DFT results

Q: What does transition-state theory on optB88-vdW//r²SCAN+rVV10 (no better than guessing on published processes) give for the initial uptake of methoxo(methyl)bis(methylcyclopentadienyl)hafnium with no inhibitor on H-covered Ru(0001) (θ = 1 ML, fcc hollow) versus amorphous SiO<sub>2</sub> (4.1 OH per nm²) (partial pressure of the precursor: 10 Pa) (remark: r2SCAN+rVV10 missed its lab check on sticking probabilities; first steps on ideal surfaces, not a film's selectivity; one patch of a glass that a learned potential made; the limits are for a further step that takes 1 s or no time; the reference surface relaxed to a lower form; the slab has a lower form; this approach missed its lab check on selectivity; uptake on H-covered Ru may be too high)?
A: The lower limit of log10 of the uptake rate on H-covered Ru over that on SiO2 (150 °C) is -13.9, the lower limit of log10 of the uptake rate on H-covered Ru over that on SiO2 (250 °C) is -12.4, the lower limit of log10 of the uptake rate on H-covered Ru over that on SiO2 (350 °C) is -11.2, the upper limit of log10 of the uptake rate on H-covered Ru over that on SiO2 (150 °C) is -5.1, the upper limit of log10 of the uptake rate on H-covered Ru over that on SiO2 (250 °C) is -5.3 and the upper limit of log10 of the uptake rate on H-covered Ru over that on SiO2 (350 °C) is -5.3.